DFT results

## Cu(100), with half a layer of Cl in fourfold hollows (c(2×2)) versus amorphous SiO2 with 4.1 OH per nm², initial uptake of RuO4 with no inhibitor, precursor partial pressure 10 Pa
transition-state theory on optB88-vdW//r2SCAN+rVV10 (no better than guessing on published processes) results
remark: r2SCAN+rVV10 missed its lab check on sticking probabilities; first steps on ideal surfaces, not a film's selectivity; one patch of a glass that a learned potential made; the limits are for a further step that takes 1 s or no time; the slab has a lower form; this approach missed its lab check on selectivity; uptake on Cl-covered Cu is rough
lower limit of the decadic logarithm of the Cl-covered Cu/SiO2 uptake rate ratio at 150 °C: -5.7
lower limit of the decadic logarithm of the Cl-covered Cu/SiO2 uptake rate ratio at 250 °C: -6.2
lower limit of the decadic logarithm of the Cl-covered Cu/SiO2 uptake rate ratio at 350 °C: -7.2
upper bound on log10 of the Cl/Cu-to-SiO2 uptake rate ratio (150 °C): 12.7
upper bound on log10 of the Cl/Cu-to-SiO2 uptake rate ratio (250 °C): 12.5
upper bound on log10 of the Cl/Cu-to-SiO2 uptake rate ratio (350 °C): 12.3

## OH-terminated amorphous Al2O3 (7.2 OH nm⁻²), reaction [C8H17O3P]H* + MoO2Cl2 → [C8H17O3P]MoO2Cl* + HCl at a full inhibitor layer of octylphosphonic acid (bound by OctPO3H2 → OctPO3H2*; 4.5 per nm²), at a gas pressure of 10 Pa, in a 1.11 nm² simulation cell
transition-state theory on HSE06-D3(BJ)//r2SCAN+rVV10 results
remark: not checked against measurements; from a constrained structure, not a true saddle; one patch of a glass that a learned potential made; the constraint may raise the top; the products lie above the transition state; the reference layer relaxed to a lower form; the slab has a lower form; with estimated vibrations
Arrhenius activation energy of the reaction from the adsorbed state at 400 °C: 1.41 eV
log10 of the rate constant from the adsorbed state in s⁻¹ at 400 °C: 1.8
log10 of the reaction probability per surface collision at 400 °C: -12.0

## amorphous WO3 with 4.1 OH per nm² (a model of tungsten's native oxide), reaction C4H10O3P* + H* → C4H10 + HO3P* at a full inhibitor layer of butylphosphonic acid (bound by BuPO3H2 + OH* → PC4H10O3* + H2O; 1.4 per nm²), 1.46 nm² cell
r2SCAN+rVV10 results
remark: one patch of a glass that a learned potential made
net Bader charge of the reacting O atom at the TS: -0.95 e
net Bader charge of the reacting H atom at the TS: 0.35 e
net Bader charge of the reacting C atom at the TS: -0.73 e
net Bader charge of the reacting P atom at the TS: 3.62 e

## clean ruthenium (0001) surface, reaction Rh(acac)3 → C15H20O6Rh* + H* (by C-H scission; Rh(acac)3 = tris(acetylacetonato)rhodium), 1.57 nm² periodic slab model
RPBE//r2SCAN+rVV10 results
remark: r2SCAN+rVV10 missed its lab check on barriers
transition-state energy relative to the separated reactants: 1.51 eV

## AlN(0001), with NH2 on three in four of the top Al atoms and NH3 on the rest, carrying the product of N-H* + MoO2(acac)2 → N-MoO(OH)(acac)2*, reaction MoO(OH)(acac)2* + H2 → MoHO(acac)2* + H2O, 1.00 nm² periodic slab model
r2SCAN+rVV10 results
remark: not checked against measurements; the polar slab has an unscreened field; the precursor's own reaction is doubtful; the reference surface relaxed to a lower form
transition-state energy relative to the separated reactants: 1.67 eV
final-state energy with products adsorbed, relative to reactants at infinite separation: 0.21 eV
ΔE_r for non-interacting reactants going to non-interacting products: 0.83 eV
product desorption energy: 0.62 eV

## distorted bare cubic TaN(100) surface, reaction HfCl4 → HfCl3* + Cl* at a full inhibitor layer of pyridine (bound by pyridine → C5H4N* + ½ H2; 5.2 per nm²), 1.54 nm² periodic slab model
optB88-vdW//r2SCAN+rVV10 results
remark: not checked against measurements; from a constrained structure, not a true saddle; the ideal slab's distortion is peculiar to this cell; the reference layer relaxed to a lower form; the top may be a constrained point on the way into the layer
transition-state energy relative to the separated reactants: 1.97 eV

## clean rhodium (111) surface, reaction [C4H9S]* + MoO2Cl2 → Cl* + [C4H9S]MoO2Cl at a full inhibitor layer of butanethiol (bound by BuSH → C4H9S* + ½ H2; 7.0 per nm²), at a gas pressure of 10 Pa, in a 0.99 nm² simulation cell
transition-state theory on r2SCAN+rVV10 results
remark: not checked against measurements; a lower path may exist; an inhibitor lifts off the surface, over an unknown barrier; from a constrained structure, not a true saddle; includes a rearrangement of the surface; r2SCAN+rVV10's magnetism here may be an artefact; with estimated vibrations
log10 of the forward prefactor in s⁻¹ at 400 °C, with the adsorbed state as the initial state: 12.6
log10 of the rate constant from the adsorbed state in s⁻¹ at 400 °C: -24.5

## clean tungsten (110) surface, reaction [C8H17S]* + MoCl5 → Cl* + [C8H17S]MoCl4 at a full inhibitor layer of 1-octanethiol (bound by OctSH → C8H17S* + ½ H2; 6.1 per nm²), at a gas pressure of 10 Pa, in a 1.48 nm² simulation cell
transition-state theory on optB88-vdW//r2SCAN+rVV10 results
remark: not checked against measurements; a higher saddle may lie on the way; from a constrained structure, not a true saddle; other bonds change too; the top may be a constrained point on the way into the layer; with estimated vibrations
common logarithm of the rate coefficient for the reverse process (per second) at 400 °C: 5.2

## hydroxylated hexagonal La2O3(0001), with 10.0 OH per nm², reaction O-H* + MoCl5 → O-MoCl4* + HCl at a full inhibitor layer of aniline (bound by aniline + OH* → C6H6N* + H2O; 3.3 per nm²), 1.20 nm² cell
r2SCAN+rVV10 results
remark: not checked against measurements; a surface atom is drawn up, over an unknown barrier; other bonds change too; the reference layer relaxed to a lower form; the slab has a lower form; the surface has many forms, and lower ones may exist
ΔE_r for non-interacting reactants going to non-interacting products: -0.33 eV

## clean TiN(100), reaction [C8H17O3P]H* + MoO2Cl2 → [C8H17O3P]MoOCl2(OH)* at a full inhibitor layer of octylphosphonic acid (bound by OctPO3H2 → PC8H18O3* + ½ H2; 5.0 per nm²), less one molecule per cell,, 1.78 nm² periodic slab model
optB88-vdW//r2SCAN+rVV10 results
remark: not checked against measurements; its electronic state is in doubt
final-state energy with products adsorbed, relative to reactants at infinite separation: -1.50 eV

## OH-terminated amorphous SiO2 (4.1 OH nm⁻²), reaction Mo(MeCp)(CO)2(NO) → Mo(MeCp)(CO)(NO)* + CO (Mo(MeCp)(CO)2(NO) = dicarbonyl(methylcyclopentadienyl)(nitrosyl)molybdenum) at a full inhibitor layer of acetic acid (bound by AcOH + OH* → C2H3O2* + H2O; 3.4 per nm²), at a gas pressure of 10 Pa, in a 1.45 nm² simulation cell
transition-state theory on ωB97M-V//r2SCAN+rVV10 results
remark: not checked against measurements; an unconfirmed saddle; one patch of a glass that a learned potential made; the separated products may be too high; the slab has a lower form; with estimated vibrations
log10 of the net turnover frequency in s⁻¹ at 150 °C, neglecting competing reactions: -13.5
log10 of the net turnover frequency in s⁻¹ at 250 °C, neglecting competing reactions: -11.3
log10 of the net turnover frequency in s⁻¹ at 350 °C, neglecting competing reactions: -9.8

## OH-terminated amorphous HfO2 (6.7 OH nm⁻²), reaction O-H* + Hf(NMe2)4 → O-Hf(NMe2)3* + HNMe2 (Hf(NMe2)4 = tetrakis(dimethylamido)hafnium) at a full inhibitor layer of octylphosphonic acid (bound by OctPO3H2 + OH* → PC8H17O3* + H* + H2O; 5.0 per nm²), less one molecule per cell,, at a gas pressure of 10 Pa, in a 1.19 nm² simulation cell
transition-state theory on ωB97M-V//r2SCAN+rVV10 results
remark: not checked against measurements; from a constrained structure, not a true saddle; one patch of a glass that a learned potential made; the final products' energy is unknown; the reference layer relaxed to a lower form; with estimated vibrations
log10 of the net turnover frequency in s⁻¹ at 150 °C, neglecting competing reactions: -59.2
log10 of the net turnover frequency in s⁻¹ at 250 °C, neglecting competing reactions: -48.9
log10 of the net turnover frequency in s⁻¹ at 350 °C, neglecting competing reactions: -41.9

## clean cobalt (0001) surface, tetraisopropoxohafnium adsorbed, 1.47 nm² periodic slab model
rev-vdW-DF2//r2SCAN+rVV10 results
remark: this method missed its lab check on desorption
adsorption energy for molecular (undissociated) adsorption, negative if favourable: -1.96 eV

## bare Mo(110), reaction MoO2Cl2 → MoO2Cl* + Cl* at a full inhibitor layer of tris(dimethylamino)(methyl)silane (bound by SiMe(NMe2)3 → SiC5H15N2* + C2H6N*; 1.3 per nm²), less one molecule per cell,, 1.54 nm² cell, gas at 10 Pa
transition-state theory on r2SCAN+rVV10 results
remark: not checked against measurements; an upper limit; with estimated vibrations
log10 of the net turnover frequency in s⁻¹ at 250 °C, neglecting competing reactions: 4.2
log10 of the net turnover frequency in s⁻¹ at 400 °C, neglecting competing reactions: 4.2
log10 of the net turnover frequency in s⁻¹ at 550 °C, neglecting competing reactions: 4.1

## bare Ta(110), reaction SiMe3(NMe2) → SiMe3* + NMe2* (SiMe3(NMe2) = (dimethylamino)trimethylsilane), 1.23 nm² cell
r2SCAN+rVV10 results
remark: this method missed its lab check on barriers; a higher saddle may lie on the way; an unconfirmed saddle
ΔE‡ (from the adsorbed state): 0.50 eV
transition-state energy relative to the separated reactants: -0.71 eV

## amorphous MoO3 with 4.1 OH per nm² (a model of molybdenum's native oxide), reaction Hf(NMe2)4 → Hf(NMe2)3* + NMe2* (Hf(NMe2)4 = tetrakis(dimethylamido)hafnium) at a full inhibitor layer of 3-hexyne (bound by hexyne + H* → C6H11*; 2.7 per nm²), less one molecule per cell,, 1.46 nm² cell, gas at 10 Pa
transition-state theory on rev-vdW-DF2//r2SCAN+rVV10 results
remark: not checked against measurements; a surface atom is drawn up, over an unknown barrier; from a constrained structure, not a true saddle; one patch of a glass that a learned potential made; the product can fall back, so it assumes a further step that takes 1 s; with estimated vibrations
log10 of the net turnover frequency in s⁻¹ at 150 °C, neglecting competing reactions: 0.0
log10 of the net turnover frequency in s⁻¹ at 250 °C, neglecting competing reactions: -3.1
log10 of the net turnover frequency in s⁻¹ at 350 °C, neglecting competing reactions: -5.2

## clean (010) surface of orthorhombic NiSi (Pnma, b < a and b < c), reaction Ru(EtCp)2 → Ru(EtCp)* + EtCp* (Ru(EtCp)2 = bis(ethylcyclopentadienyl)ruthenium) at a full inhibitor layer of aniline (bound by aniline → C6H6N* + H*; 2.7 per nm²), less one molecule per cell,, 1.13 nm² periodic slab model
rev-vdW-DF2//r2SCAN+rVV10 results
remark: not checked against measurements; crowded by its periodic images; from a constrained structure, not a true saddle; the slab has a lower form
ΔE‡ (from the adsorbed state): 1.41 eV

## wurtzite CoO(0001) with 5.7 bridging OH per nm² (a model of cobalt's native oxide), carrying the product of Mo(CO)6 → Mo(CO)5* + CO, reaction Mo(CO)5* + H2 → Mo(CO)4(H2)* + CO, 1.40 nm² periodic slab model
optB88-vdW//r2SCAN+rVV10 results
remark: not checked against measurements; this method nearly closes the oxide's gap
final-state energy with products adsorbed, relative to reactants at infinite separation: 0.21 eV
ΔE_r for non-interacting reactants going to non-interacting products: 1.15 eV
product desorption energy: 0.94 eV

## wurtzite ZnO(0001) surface hydroxylated with 5.6 OH/nm² at bridging sites, bis(ethylcyclopentadienyl)ruthenium adsorbed on a full inhibitor layer of (dimethylamino)trimethylsilane (bound by SiMe3(NMe2) + H* → SiC3H9* + C2H7N; 2.8 per nm²), at a gas pressure of 10 Pa, in a 1.44 nm² simulation cell
transition-state theory on rev-vdW-DF2//r2SCAN+rVV10 results
remark: not checked against measurements; the polar slab has an unscreened field; with estimated vibrations
log₁₀ of the equilibrium fractional surface coverage of the undissociated molecule at 250 °C, reactions excluded: -10.8

## clean copper (111) surface, reaction HfCp(NMe2)3 → C11H22HfN3* + H* (by C-H scission; HfCp(NMe2)3 = (cyclopentadienyl)tris(dimethylamido)hafnium) at a full inhibitor layer of butanoic acid (bound by nPrCOOH → C4H7O2* + ½ H2; 6.1 per nm²), at a gas pressure of 10 Pa, in a 1.48 nm² simulation cell
transition-state theory on rev-vdW-DF2//r2SCAN+rVV10 results
remark: not checked against measurements; a surface atom is drawn up, over an unknown barrier; from a constrained structure, not a true saddle; the final products' energy is unknown; the inhibitors move aside, over an unknown barrier; with estimated vibrations
log10 of the net turnover frequency in s⁻¹ at 150 °C, neglecting competing reactions: -38.3
log10 of the net turnover frequency in s⁻¹ at 250 °C, neglecting competing reactions: -31.5
log10 of the net turnover frequency in s⁻¹ at 350 °C, neglecting competing reactions: -26.8

## bare NiAl(110) versus methylated amorphous SiO2 (a model of SiOCH), with 2.8 Si-CH3 and 1.4 OH per nm², initial uptake of tricarbonyl(2,3-dimethylbutadiene)ruthenium with no inhibitor, precursor partial pressure 10 Pa
transition-state theory on rev-vdW-DF2//r2SCAN+rVV10 (no better than guessing on published processes) results
remark: this method missed its lab check on sticking probabilities; first steps on ideal surfaces, not a film's selectivity; one patch of a glass that a learned potential made; the limits are for a further step that takes 1 s or no time; the slab may have a lower form; this approach missed its lab check on selectivity; uptake on NiAl(110) may be too high; uptake on SiOCH may be too low
lower limit of log10 of the uptake rate on NiAl(110) over that on SiOCH at 250 °C: 11.1
lower limit of log10 of the uptake rate on NiAl(110) over that on SiOCH at 350 °C: 7.1
upper estimate of the log10 relative uptake rate, NiAl (110) versus SiOCH, at 250 °C: 15.0
upper estimate of the log10 relative uptake rate, NiAl (110) versus SiOCH, at 350 °C: 14.0

## hydroxylated monoclinic ZrO2(-111), with 4.5 bridging OH per nm², carrying the product of O-H* + Mo(MeCp)(CO)2(NO) → O-Mo(CO)2(NO)* + MeCpH, reaction Mo(CO)2(NO)* + H2 → Mo(CO)(NO)(H2)* + CO (with further changes of bonds, with the co-reactant's H-H bond parted), at a gas pressure of 10 Pa, in a 1.33 nm² simulation cell
transition-state theory on r2SCAN+rVV10 results
remark: not checked against measurements; other bonds change too; the reference surface relaxed to a lower form
log10 of the net turnover frequency in s⁻¹ at 150 °C, neglecting competing reactions: -8.1
log10 of the net turnover frequency in s⁻¹ at 250 °C, neglecting competing reactions: -6.0
log10 of the net turnover frequency in s⁻¹ at 350 °C, neglecting competing reactions: -4.5
log10 of the net turnover frequency in s⁻¹ at 450 °C, neglecting competing reactions: -3.5

## hydrogen-passivated Si0.5Ge0.5(100)-(2×1) surface with a single H on every dimer atom, reaction Si-H* + GeCl4 → Si-GeCl3* + HCl, at a gas pressure of 10 Pa, in a 1.22 nm² simulation cell
transition-state theory on rev-vdW-DF2//r2SCAN+rVV10 results
remark: this method missed its lab check on sticking probabilities; one random arrangement of the alloy; other bonds change too; with estimated vibrations
log10 of the net turnover frequency in s⁻¹ at 150 °C, neglecting competing reactions: -13.3
log10 of the net turnover frequency in s⁻¹ at 250 °C, neglecting competing reactions: -10.7
log10 of the net turnover frequency in s⁻¹ at 350 °C, neglecting competing reactions: -8.8
log10 of the net turnover frequency in s⁻¹ at 450 °C, neglecting competing reactions: -7.5

## clean (001) surface of C54-TiSi2, reaction MoCl5 → MoCl4* + Cl* at a full inhibitor layer of ethanol (bound by EtOH → C2H5O* + H*; 5.1 per nm²), less one molecule per cell,, 1.57 nm² periodic slab model
rev-vdW-DF2//r2SCAN+rVV10 results
remark: not checked against measurements; the inhibitors move aside, over an unknown barrier; the slab has a lower form; the top may be a constrained point on the way into the layer
transition-state energy relative to the separated reactants: -0.75 eV
inhibitor-induced shift in transition-state energy (inhibited minus uninhibited surface, each at its best site): 6.05 eV

## Si(100)-(2×1):H with one H per dimer atom, reaction Si-H* + Mo(NtBu)2(NMe2)2 → Si-Mo(NtBu)2(NMe2)* + HNMe2 (Mo(NtBu)2(NMe2)2 = bis(tert-butylimido)bis(dimethylamido)molybdenum), 2.36 nm² periodic slab model
rev-vdW-DF2//r2SCAN+rVV10 results
remark: r2SCAN+rVV10 missed its lab check on barriers; a higher saddle may lie on the way
ΔE‡ (from the adsorbed state): 0.50 eV
transition-state energy relative to the separated reactants: -0.13 eV

## β-Si3N4(0001) with 6.0 OH and 6.0 NH per nm², carrying the product of O-H* + Ru(PhEt)(Et-chd) → O-Ru(PhEt)(Et-chd·H)*, reaction Ru(PhEt)(Et-chd·H)* + H2 → RuH(PhEt)* + Et-chd·H2, at a gas pressure of 10 Pa, in a 1.50 nm² simulation cell
transition-state theory on rev-vdW-DF2//r2SCAN+rVV10 results
remark: not checked against measurements; a lower path may exist; the slab has a lower form
log10 of the net turnover frequency in s⁻¹ at 150 °C, neglecting competing reactions: -7.7
log10 of the net turnover frequency in s⁻¹ at 250 °C, neglecting competing reactions: -5.6
log10 of the net turnover frequency in s⁻¹ at 350 °C, neglecting competing reactions: -4.2
log10 of the net turnover frequency in s⁻¹ at 450 °C, neglecting competing reactions: -3.2

## amorphous TiO2 with 4.1 OH per nm², carrying the product of Ru(acac)2(CO)2 → Ru(acac)2(CO)* + CO, reaction Ru(acac)2(CO)* + H2 → RuH(acac)(CO)* + Hacac, at a gas pressure of 10 Pa, in a 1.46 nm² simulation cell
transition-state theory on r2SCAN+rVV10 results
remark: not checked against measurements; one patch of a glass that a learned potential made
Arrhenius activation energy of the reaction from the adsorbed state at 250 °C: 0.85 eV
log10 of the forward prefactor in s⁻¹ at 250 °C, with the adsorbed state as the initial state: 9.9
log10 of the rate constant from the adsorbed state in s⁻¹ at 250 °C: 1.8
log10 of the reaction probability per surface collision at 250 °C: -12.5